Simulation summary

Crystal  Symmetry  Case  Theory  ⁶⁹Ga quadrupole coupling constant [MHz]  Atomic spin population (Voronoi partitioning) [electrons]
monoclinic Ga2O3  -  calcium-on-gallium substitution complexed with an iron-on-gallium substitution, charge -1, spin 5/2, on the Ga site with 6 O at a mean 2.00 Å and the Ga site with 6 O at a mean 2.00 Å, about C1 symmetry, nucleus: Ga with 4 O at 1.80 to 1.86 Å, 3.33 Å from the atom with the most spin  DD-PBE0 on HSE06 geometries  -15.2  0.011
wurtzite GaN  No. 186  indium-on-gallium substitution complexed with a manganese-on-gallium substitution, charge +2, spin 1, about C1 symmetry, nucleus: Ga with 4 N at 1.92 to 2.04 Å, 3.19 Å from the atom with the most spin  PBEsol on HSE06 geometries  27.6  0.010